Relaxed structures from a DFT study of an ordered alloy with Al on 1 of 6 Ga sites in GaN (P63mc); wurtzite structure, neutral Ga5AlN6 cell of symmetry P31m, in shear on (10-10) along [-12-10]

They can include metastable forms, forms that only their symmetry keeps from distorting, and reference structures, such as a clean host or a free molecule. Many lattices were held, and may come from another functional.

The crystal with its guest (Ga5AlN6), relaxed in r2SCAN with the lattice free:
{"group": "P31m", "cell": {"a": 5.546, "c": 5.261}, "sites": [["Al", "1a", 0, 0, 0.1368], ["Ga", "2b", "1/3", "2/3", 0.9948], ["Ga", "3c", 0, 0.345, 0.4994], ["N", "1a", 0, 0, 0.5226], ["N", "2b", "1/3", "2/3", 0.6223], ["N", "3c", 0, 0.3378, 0.1154]]}

The crystal with its guest (Ga5AlN6), relaxed in r2SCAN with the lattice free:
{"group": "P31m", "cell": {"a": 5.495, "c": 5.16}, "sites": [["Al", "1a", 0, 0, 0.9995], ["Ga", "2b", "1/3", "2/3", 0.9996], ["Ga", "3c", 0, 0.669, 0.5003], ["N", "1a", 0, 0, 0.3659], ["N", "2b", "1/3", "2/3", 0.3786], ["N", "3c", 0, 0.6753, 0.8797]]}
